an isolated system of one neutral niobium atom and one neutral xenon atom (lowest electronic state found, relative to the separate atoms) was studied in scalar-relativistic CCSD(T) (remark: not checked against measurements), where its interaction energy ΔE_int at 0.35 Å equals 8532.6 eV, its interaction energy ΔE_int at 0.4 Å equals 5868.5 eV, its interaction energy ΔE_int at 0.45 Å equals 4225.9 eV, its interaction energy ΔE_int at 0.5 Å equals 3148.6 eV, its interaction energy ΔE_int at 0.6 Å equals 1817.9 eV and its interaction energy ΔE_int at 0.7 Å equals 1060.5 eV.
an Ag adatom on Ag(100) was studied in PBEsol (remark: the same calculation in r2SCAN+rVV10 missed its lab check on barriers), where its adatom migration barrier for hopping in the most favorable direction equals 0.564 eV and its surface exchange barrier equals 0.753 eV.
the gas-phase reaction ZnCl(OSiMe3) → ZnCl + OSiMe3 was studied in PBE0-D3(BJ), where its Zn-L bond length in the reactant (L = leaving ligand, bound through O) equals 1.740 Å, its total Wiberg-Mayer bond index to the leaving ligand equals 0.45, its inverse compliance constant of the breaking bond equals 388 N/m, its Q_Bader(L), L = leaving ligand, reactant geometry equals -0.62 e and its unrelaxed electronic dissociation energy equals 418 kJ mol⁻¹.
Si3Ge (P-4m2) with Bi on 2.08% of the Ge sites (2.5×10²⁰ cm⁻³) (ordered alloy, periodic array of neutral dopants, at the undoped r2SCAN lattice, no spin-orbit coupling) was studied in TASK on r2SCAN geometries (remark: the same calculation in HSE06 missed its lab check), where its computed dopant-induced band-gap change ΔE_g between host-derived band edges equals -0.105 eV.
aqueous-phase scission of the indium–oxygen bond in In(OH)2(H2O)-OIn(OH)2(H2O) (a molecular model for In2O3) by H2O2 (whose oxygen–oxygen bond stays intact) (3 further explicit waters, etchant at 1 mol/L, a path on which the metal first binds the new group) was studied in r2SCAN-D4/SMD//B3LYP-D4 (remark: this method missed its lab check; includes the metal's uptake of water; the metal may hold too few waters; forms with a further bridge, which can be much lower, were left out), where its complexation free energy at 25 °C (reactant complex minus separated reactants) equals -42.8 kJ mol⁻¹, its G_rel of the 1st TS (forming In–O bond, 25 °C, zero at separated reactants) equals -30.1 kJ mol⁻¹, its free-energy difference at 25 °C (first intermediate, with the bond intact and a non-water entering group attached to the metal, minus separated reactants) equals -43.3 kJ mol⁻¹, its ΔG‡ of TS2 (2 H transfers) measured from the separated reactants at 25 °C equals -48.5 kJ mol⁻¹, its Gibbs free energy of the second intermediate (bond intact, new non-water ligand on the metal) relative to the separated reactants at 25 °C equals -52.6 kJ mol⁻¹ and its Gibbs free energy of TS3 (In-O bond cleavage) relative to the separated reactants at 25 °C equals -13.1 kJ mol⁻¹.
Within ωB97M-V//ωB97X-D3(BJ), the gas-phase dissociation Cu(allyl)2⁻ (rearranged) → Cu(allyl)⁻ (rearranged) + allyl (remark: not checked against measurements) is found to have a dissociation energy D_0 of 2.78 eV.
Within r2SCAN on rescaled PBEsol geometries, a free-standing 0.4 nm thick (111) film of Co (Fm-3m) (2 atomic layers) is found to have a maximum atomic magnetic moment of 1.89 μ_B and a sum of local magnetic moments per 2-atom cell of 3.78 μ_B.
H2 adsorbed on a full inhibitor layer of (diethylamino)trimethylsilane (bound by SiMe3(NEt2) + H* → SiC3H9* + C4H11N; 0.7 per nm²) on SiOCH, modeled as methylated amorphous SiO2 with 2.8 Si-CH3 and 1.4 OH per nm² (1.45 nm² cell) was studied in transition-state theory on rev-vdW-DF2//r2SCAN+rVV10 (remark: r2SCAN+rVV10 missed its lab check on layers' densities and losses; one patch of a glass that a learned potential made; the slab may have a lower form), where its log10(k_des/s⁻¹) for molecular desorption at 150 °C equals 12.9, its log10(k_des/s⁻¹) for molecular desorption at 250 °C equals 12.9, its log10(k_des/s⁻¹) for molecular desorption at 350 °C equals 12.9 and its log10(k_des/s⁻¹) for molecular desorption at 450 °C equals 12.8.